DFT results

- Ba2AsPS6 (R3): r2SCAN+D3(BJ) volume 26.0 Å³ per atom